Within r2SCAN meta-GGA, zircon-type yttrium chromate(V) is found to have a largest atomic moment of 0.80 μB, a magnetisation of 0.15 T and a lead of parallel spins over the best other order of 16 meV per magnetic atom.
Within r2SCAN meta-GGA, YMn2Co in P-1 is found to have a largest atomic moment of 3.44 μB, a magnetisation of 0.00 T, a size of the spin polarisation at Fermi level of 0.00 % and a lead of parallel spins over the best other order of -169 meV per magnetic atom.
SnVO2 in Pnnm was studied in r²SCAN+U+rVV10 (remark: the magnetic order is undecided), where its largest atomic moment equals 1.58 μB, its magnetisation equals 0.42 T, its size of the spin polarisation at Fermi level equals 15 % and its lead of parallel spins over the best other order equals 1.7 meV per magnetic atom.
Within r2SCAN meta-GGA, Ti2Co3RhIn2 in P42/mcm is found to have a largest atomic moment of 1.51 μB, a magnetisation of 0.08 T, a size of the spin polarisation at Fermi level of 21 % and a lead of parallel spins over the best other order of -45 meV per magnetic atom.